When the reaction Cu* + 2 Cl* + Htfac(g) → Cu vacancy + CuCl(tfac)(g) + HCl(g) (tfac = trifluoroacetylacetonate) at a top Cu atom (originally bonded to 4 Cl) on CuCl2(001) (1.67 nm² cell) is calculated with RPBE//r2SCAN+rVV10 (remark: r2SCAN+rVV10 missed its lab check on which materials etch; a lower magnetic state may exist; its electronic state is in doubt), the ΔE_rxn per atom removed (overall reaction) is 1.22 eV.
When the wet-etch step in which H3PO4 in water breaks the Mo-O bond of the MoO3 cluster model MoO2(OH)-OMoO2OH (microsolvated with 1 extra explicit H₂O, c(etchant) = 1 mol L⁻¹, new group adds to the metal first) is calculated with ωB97M-V/SMD//B3LYP-D4 (remark: this method missed its lab check; includes the metal's uptake of water; the metal may hold too few waters; forms with a further bridge, which can be much lower, were left out), the electronic energy ΔE of the first TS (formation of the molybdenum-oxygen bond) with the isolated reactants as zero is -59.5 kJ mol⁻¹, the reaction intermediate electronic energy (bond not yet cleaved, incoming non-water group coordinated to the metal, zero at infinitely separated reactants) is -93.1 kJ mol⁻¹, the E_elec(TS2, Mo–O breaking and H transfer) − E_elec(separated reactants) is -30.8 kJ mol⁻¹ and the ΔE_el(separated reactants → product complex) is -51.4 kJ mol⁻¹.